Calculated properties

WS2 in R3m by a model fitted to full electron-phonon transport (PBEsol, on bands fitted to HSE06's) => maximum p-type power factor (direction-averaged, from a model fitted to full matrix elements) 43 μW/(cm K²)
tetradymite-type Bi$_2$Te$_2$Se in R$\bar{3}$m, temperature: 300 by r2SCAN+rVV10 => lattice thermal conductivity κ$_L$ in the c direction at 300 K from the phonon BTE with the r2SCAN functional 0.71 W/m-K [experiment: thermal conductivity = 1.56 W/(m K)]
TaMo$_3$ in Pm$\bar{3}$n by r2SCAN => formation energy from the elements 0.07 eV per atom
Ba2MgSn6 in P-3m1 by r2SCAN => formation energy from the elements -0.47 eV per atom
LaCu in Pnma by r2SCAN => calculated density 6.81 g/cm³, formation energy ΔE$_{cp}$ relative to the most competing phases -9 meV/atom, N(E$_F$) 0.55 per eV per atom
NdNi2Si2 in I4/mmm by r2SCAN+rVV10 => energy width of the hyperbolic regime 0.00 eV, C* (CIE L*C*h) 11, L* value 66, a* value 10, b* value -3, minimum plasma energy over polarizations 4.56 eV
Na$_3$GaF$_6$ in P2$_1$/c by r2SCAN => volume per atom 12.0 Å3/atom
BiScO$_4$ in P2/c by HSE06 => theoretical band-gap energy 2.62 eV
PbPdF$_6$ in R$\bar{3}$ by HSE06 => theoretical band-gap energy 3.42 eV
(100) ScTi$_5$N$_4$ surface in C2/m by r2SCAN => surface energy per unit area 1.70 J/m2
TbFeGe in P4/nmm, double counting: fixed, bands: r2scan, kelvin: 600 by r2SCAN+DMFT at 600 K with a fixed double counting, paramagnetic, with an assumed rate for phonons => DMFT resistivity at 600 K 176 micro-ohm cm
MgS in F$\bar{4}$3m by r2SCAN, without spin-orbit coupling, averaged at 300 K, over all directions => mean hole effective mass m$_h$* 1.578 m_0